{"compound": "Zr3Al3C5", "space_group": "P6_3/mmc", "method": "DFT-r2SCAN", "unscreened free-carrier plasma energy ħω_p [eV]": 3.45, "smallest principal value of unscreened ħω_p [eV]": 0.53, "lowest plasmon energy ħω_pl [eV]": 1.08, "threshold photon energy ħω_ib for interband absorption [eV]": 1.22, "extent of the optically clear region above the plasmon energy [eV]": 0.14, "fraction of incident sunlight absorbed by an opaque specimen [%]": 59}
{"compound": "Ba5YS6", "space_group": "C2/m", "method": "r²SCAN+rVV10", "unscreened free-carrier plasma energy ħω_p [eV]": 2.37, "smallest principal value of unscreened ħω_p [eV]": 2.14, "lowest plasmon energy ħω_pl [eV]": 1.22, "extent of the optically clear region above the plasmon energy [eV]": 2.03, "fraction of incident sunlight absorbed by an opaque specimen [%]": 76, "T_vis of a 10 nm film [%]": 96}
{"compound": "Pd2PtGe2", "space_group": "Cmc21", "method": "DFT-r2SCAN", "unscreened free-carrier plasma energy ħω_p [eV]": 4.08, "smallest principal value of unscreened ħω_p [eV]": 2.83, "lowest plasmon energy ħω_pl [eV]": 17.37, "−ε′/ε″ (633 nm)": 0.18, "fraction of incident sunlight absorbed by an opaque specimen [%]": 40, "T_vis of a 10 nm film [%]": 25}
{"compound": "NiAuAl", "space_group": "I4mm", "method": "DFT-r2SCAN", "unscreened free-carrier plasma energy ħω_p [eV]": 6.84, "smallest principal value of unscreened ħω_p [eV]": 6.18, "lowest plasmon energy ħω_pl [eV]": 14.40, "−ε′/ε″ (633 nm)": 0.80, "fraction of incident sunlight absorbed by an opaque specimen [%]": 35, "T_vis of a 10 nm film [%]": 41}
{"compound": "BaPt2Cd4", "space_group": "P4_2/mnm", "method": "DFT-r2SCAN", "unscreened free-carrier plasma energy ħω_p [eV]": 4.79, "smallest principal value of unscreened ħω_p [eV]": 4.36, "lowest plasmon energy ħω_pl [eV]": 7.89, "−ε′/ε″ (633 nm)": 0.54, "fraction of incident sunlight absorbed by an opaque specimen [%]": 39, "T_vis of a 10 nm film [%]": 33}
{"compound": "BiSb3", "space_group": "Pmm2", "method": "r²SCAN+rVV10", "unscreened free-carrier plasma energy ħω_p [eV]": 2.17, "smallest principal value of unscreened ħω_p [eV]": 1.23, "lowest plasmon energy ħω_pl [eV]": 5.10, "−ε′/ε″ (633 nm)": 0.24, "fraction of incident sunlight absorbed by an opaque specimen [%]": 26, "T_vis of a 10 nm film [%]": 9}
{"compound": "La4Ni5Cu2", "space_group": "P2/m", "method": "DFT-r2SCAN", "unscreened free-carrier plasma energy ħω_p [eV]": 2.76, "smallest principal value of unscreened ħω_p [eV]": 2.38, "lowest plasmon energy ħω_pl [eV]": 11.27, "fraction of incident sunlight absorbed by an opaque specimen [%]": 44, "T_vis of a 10 nm film [%]": 22, "hyperbolic bandwidth [eV]": 0.00}
{"compound": "La2Ga3", "space_group": "Cmce", "method": "DFT-r2SCAN", "unscreened free-carrier plasma energy ħω_p [eV]": 3.31, "smallest principal value of unscreened ħω_p [eV]": 1.89, "lowest plasmon energy ħω_pl [eV]": 12.66, "fraction of incident sunlight absorbed by an opaque specimen [%]": 42, "T_vis of a 10 nm film [%]": 17, "hyperbolic bandwidth [eV]": 0.00}